r²SCAN+U run on MgNi2O4 (Cm) finished: enthalpy of formation = -1.55 eV atom⁻¹
HSE06 run on monoclinic rubidium lithium protactinium telluride RbLiPaTe4 (P21/m, #11) finished: calculated fundamental gap including spin–orbit effects = 0.00 eV
r2SCAN run on tetragonal manganese nickel germanide Mn3Ni7Ge2 (I4/mmm, #139) (remark: metallic, and in good metals electrons carry most of the heat) finished: K/G = 2.31, compressional wave velocity = 5.70 km s⁻¹, vt = 2.98 km s⁻¹, mean sound velocity vm = 3.34 km s⁻¹, T_Debye = 437 K, lower limit of lattice thermal conductivity = 1.3 W/m·K
r2SCAN run on trigonal silver scandium titanium sulfide Ag2ScTi2S6 (P-31m, #162) finished: D(EF) = 0.45 per eV per atom
HSE06 run on monoclinic C12H10N4O2 (P21/c, #14) finished: calculated min. direct gap = 3.88 eV, calculated fundamental gap including spin–orbit effects = 3.80 eV
r²SCAN+rVV10 run on Gd2GeI2 (P-3m1) finished: mean Gd spin magnetic moment including the spin polarization it induces = 7 μ_B
r2SCAN run on rhombohedral platinum indium germanide PtInGe (R-3m, #166) finished: Drude plasma energy ħΩ_p = 6.47 eV, root mean square (RMS) electron velocity on the Fermi surface = 10.0 ×10⁵ m/s, λ × ρ0 = 12.2 ×10⁻¹⁶ Ω m², minimum unscreened plasma frequency = 6.38 eV, largest principal value of ωp = 6.51 eV, figure of merit ρλ along the optimal transport axis = 11.9 ×10⁻¹⁶ Ω m²
r2SCAN run on tetragonal CeCu4Al8 intermetallic (I4/mmm, #139) finished: number of 3p electrons per aluminum atom in filled states = 2.3, normalized first moment of the occupied Al 3p projected density of states about EF = -4.25 eV
r²SCAN + spin-orbit coupling run on tetragonal strontium bismuth aluminum oxide Sr2BiAlO6 (I4/m, #87) finished: r2SCAN gap with SOC = 1.42 eV
r2SCAN run on trigonal magnesium beryllium arsenide MgBe2As2 (P-3m1, #164) finished: bandgap pressure coefficient αP = -13.3 meV/GPa, calculated hydrostatic deformation potential of the gap (dE_g/dlnV) = 1.08 eV, calculated dE_g^dir/d ln V = -3.16 eV, B = 81.8 GPa
r2SCAN run on hexagonal strontium rhodium germanide SrRh3Ge2 (P6/mmm, #191) finished: calculated band-gap energy = 0.00 eV
r²SCAN+U run on hexagonal Na3LaMn3O15As3 (P63/m, #176) finished: electron effective mass = 3.40 m0